Computed values

diffusion of the interstitial C along the coincidence interface of C54 TiSi2(001) with Ti-terminated TiN(111), surface cells 7:19, twist θ = 4.2°, ε(TiN) = -3.1% and -3.6%, a < b < c by r2SCAN (remark: this method missed its lab check; an idealized interface; the host has moments that may be an artifact; not relaxed in its magnetic state; the interface was relaxed in a higher electronic state) -> migration barrier along [110] 1.73 eV, migration barrier in the plane, perpendicular to [110] 1.73 eV, migration barrier along the easiest direction, referenced to bulk 0.75 eV, migration barrier in the easiest direction minus the bulk's, plus the segregation energy -1.71 eV
Ta2C (space group P-3m1), Ti migration by the interstitial mechanism by RPBE on r²SCAN geometries (remark: not checked against measurements; a lower, disordered structure isn't counted) -> activation energy for migration within the (001) plane 2.25 eV, upper bound on the barrier to 3D long-range migration, E_m 3.13 eV, dissolution energy of Ti at the rate-limiting saddle point (reference: bulk titanium) 9.00 eV
Mo3Si (space group Pm-3n), silver diffusing by the vacancy mechanism, substituting for Mo, as a complex with a vacant Mo site by RPBE on r²SCAN geometries (remark: not checked against measurements; an upper bound; activation energies built on it missed their lab check) -> migration energy along [010] 3.16 eV, upper bound on the barrier to 3D long-range migration, E_m 3.46 eV, maximum saddle-point energy of the dopant-moving jumps, with the lowest dopant–vacancy pair as zero 1.75 eV
Mo adatom on the Mo/Si-terminated (110) surface of C11b MoSi2, ideal truncation of the bulk crystal by RPBE (remark: the same calculation in r2SCAN missed its lab check on pure metals' adatoms; its lowest form is Mo on Si's site plus Si adatom; uses lower magnetic states in which it wasn't relaxed; this ideal face wouldn't be stable in equilibrium) -> migration barrier along [-110] 1.79 eV, migration energy in the [-110] direction referenced to the lowest metastable state on the path 0.33 eV, diffusion barrier E_m perpendicular to [-110] 1.67 eV, ΔE_mig (⊥ [-110], relative to lowest metastable state on path) 0.21 eV
NiAl (space group Pm-3m), calcium diffusing by the vacancy mechanism, substituting for Al, as a complex with a vacant Al site by PBEsol on r²SCAN geometries (remark: not checked against measurements; activation energies built on it missed their lab check) -> migration barrier in all three dimensions 2.35 eV, maximum saddle-point energy of the dopant-moving jumps, with the lowest dopant–vacancy pair as zero 2.35 eV
TaSi2 (space group P6222), yttrium diffusing by the vacancy mechanism, substituting for Ta, as a complex with a vacant Ta site by RPBE on r²SCAN geometries (remark: not checked against measurements; an upper bound; activation energies built on it missed their lab check) -> migration energy along [001] 5.49 eV, upper bound on the barrier to 3D long-range migration, E_m 5.50 eV, maximum saddle-point energy of the dopant-moving jumps, with the lowest dopant–vacancy pair as zero 4.77 eV
TaB2 (space group P6/mmm), rhenium diffusing by the vacancy mechanism, substituting for Ta, as a complex with a vacant Ta site by r2SCAN (remark: not checked against measurements; the ideal crystal is unstable in this method; activation energies built on it missed their lab check) -> activation energy for migration within the (001) plane 4.94 eV, upper bound on the barrier to 3D long-range migration, E_m 7.67 eV, maximum saddle-point energy of the dopant-moving jumps, with the lowest dopant–vacancy pair as zero 3.86 eV
diffusion of the interstitial N along the coincidence interface of Al-terminated θ-CuAl2(001) with Ta-terminated WC-type TaN(0001), 3:15 heterointerface supercell, azimuthal angle 15°, misfit strain of 0.1% and -3.7% accommodated in TaN by PBEsol (remark: the same calculation in r2SCAN missed its lab check; an idealized interface; some host atoms leave their sites in the lowest form) -> migration barrier along [010] 1.76 eV, migration barrier along [-100] 1.76 eV, migration barrier along the easiest direction, referenced to bulk 0.21 eV, migration barrier in the easiest direction minus the bulk's, plus the segregation energy -0.26 eV